Simulation summary

Q: What does r2SCAN meta-GGA give for a (110)-oriented SnAu surface in Pm-3m, cubic (film thickness 9.9 Å)?
A: The density of states within about 0.2 eV of the Fermi energy is 0.426 states/eV per atom.

Q: What does r2SCAN meta-GGA give for a neutral vacancy on the Te sublattice (site 4 of 6) in ordered MoS0.5Te1.5 in P3m1, trigonal (36-atom supercell) (remark: doubtful)?
A: The M_tot per cell is 0.112 μB and the maximum local spin moment is 0.037 μB.

Task: estimate the mBEEF result for Sc2ZrNiCu2Al3 in Amm2, orthorhombic.
Answer: density of states within about 0.4 eV of the Fermi energy 0.640 states/eV per atom

Q: What does r²SCAN+rVV10 give for Ta2WMoO11 in R3m, rhombohedral (remark: doubtful)?
A: The direction-averaged hole mass m_h (harmonic mean) is 2.228 mₑ.

Task: estimate the HSE06+D3 result for a sheet of Sc2Se3 in P-3m1, trigonal (N = 2 layers).
Answer: cleavage energy 0.22 J/m^2

Task: estimate the DFT (PBEsol) result for the (100) surface of Mn3Co2 in C2/m (8.2 Å film) (remark: doubtful).
Answer: surface energy σ 3.92 J/m^2

Task: estimate the r2SCAN meta-GGA result for a neutral vacancy on the Sc sublattice (14-fold site) in Sc3CoAg2 in Cmmm, orthorhombic (36-atom supercell).
Answer: density of states within about 0.4 eV of the Fermi energy 0.701 states/eV per atom

Task: estimate the DFT (PBEsol) result for a neutral Cu-on-Au antisite (site 1 of 2) in Ba2Au3Cu in Fmmm, orthorhombic (vs. pure elements, 36 atoms/cell).
Answer: formation enthalpy 1.07 eV

Task: estimate the r2SCAN meta-GGA result for the (010) surface of PtSeTe in P21/m (5.9 Å film) (remark: doubtful).
Answer: density of states within about 0.2 eV of the Fermi energy 0.442 states/eV per atom

Q: What does rev-vdW-DF2 give for a sheet of VCl3 in R-3, rhombohedral (1 ML)?
A: The cleavage energy is 0.23 J/m^2.

Q: What does r2SCAN meta-GGA give for a (100)-oriented Zr2TiN surface in Immm, orthorhombic (film thickness 8.2 Å)?
A: The surface energy σ is 2.38 J/m^2.

Q: What does DFT-LDA give for the (10-10) surface of Mo2GaC MAX phase in P63/mmc (13.1 Å film)?
A: The density of states within about 0.2 eV of the Fermi energy is 0.793 states/eV per atom.

Q: What does r2SCAN meta-GGA give for Te on the As site (next to 3 Al and 1 B) in AlB2As3 in P3m1, trigonal (1/27 substitution)?
A: The lattice parameter a is 3.578 Å, the length of lattice vector c is 9.064 Å, the ⟨d⟩ from the doped site to its 4 NNs is 2.461 Å and the relative change in volume per atom is 0.730 %.

Task: estimate the DFT (PBEsol) result for the (10-10) surface of NiZn2Al6 in P-62m (17.9 Å film).
Answer: vacuum work function 4.49 eV

Q: What does TM give for CoPt3 in Pm-3m, cubic?
A: The density of states within about 0.4 eV of the Fermi energy is 0.919 states/eV per atom, the spin polarisation near the Fermi level is -19.35 % and the maximum local spin moment is 2.112 μB.
Experiment gives it an ordered moment of 1.64 μB (Cu3Au type, for Co, atomically ordered).

Task: estimate the SCAN+rVV10 result for the (100) surface of Au4Al in I4/m (10.8 Å film) (remark: doubtful: it includes the strain energy of another functional's geometry).
Answer: surface energy σ 1.24 J/m^2